Simulation summary

| formula | space group | functional | ΔHf [eV per atom] |
|---|---|---|---|
| monoclinic BrCu₃F₄ | C2/c | r²SCAN | -1.4 |
| cubic LiPtTlZr | F4̄3m | r²SCAN | -0.7 |
| tetragonal Gd₂O₈PV | I4̄m2 | r²SCAN | -3.2 |
| LaCoIrSi2 | I-4m2 | r²SCAN | -0.9 |
| Ca4MgGa3 | P4/mmm | r²SCAN | -0.4 |
| tetragonal BaIn₂Nd₂O₇ | P4₂/mnm | r²SCAN | -2.8 |
| trigonal Bi₂CoO₆ | P321 | r²SCAN+U | -1.1 |
| monoclinic ordered Rb₀.₂Na₀.₈Br | C2/m | r²SCAN+rVV10 | -1.8 |
| orthorhombic CrS₆Y₃ | Pnnm | r²SCAN | -2.1 |
| Zr2TiPt9 | P4/mmm | r²SCAN | -1.0 |
| orthorhombic Gd₂PbRh₂ | Cmmm | r²SCAN | -0.7 |
| LaPdPt2Ga2 | P-3m1 | r²SCAN | -1.0 |
| Bi2MgVO6 | P21/c | r²SCAN+U | -2.0 |
| KTlTeF6 | P-31c | r²SCAN | -2.3 |
| orthorhombic Ni₁₀SrZr | Pmmm | r²SCAN | -0.1 |
| orthorhombic GeY₂Zn₅ | Cmcm | r²SCAN | -0.5 |
| tetragonal AuCr₂V₃ | P4/mmm | r²SCAN | 0.0 |
| triclinic Ag₂F₆GaPd | P1̄ | r²SCAN | -1.8 |
| triclinic C₁₅H₁₅N₃OS | P1̄ | r²SCAN+rVV10 | -0.1 |
| monoclinic Br₆MgMn₂ | C2/m | r²SCAN+U+rVV10 | -1.4 |
| Sc6GaBi2 | P-62m | r²SCAN | -0.6 |
| La6Zn5In | Cmmm | r²SCAN | -0.4 |
| orthorhombic S₄Tl₃U | Cmmm | r²SCAN+rVV10 | -0.9 |
| hexagonal CeGa₃Pd₂ | P6/mmm | r²SCAN | -0.8 |